Calculated properties

Q: What does r2SCAN meta-GGA give for polar orthorhombic (Pca21) ZrO2 ((011) film at -3% biaxial strain, single domain, axis 1 the long one and 3 along the polarization as counted from fluorite) (remark: not checked against measurements)?
A: The C11 is 444 GPa, the C22 is 435 GPa, the C33 is 398 GPa, the C23 is 146 GPa, the C13 is 143 GPa and the C12 is 186 GPa.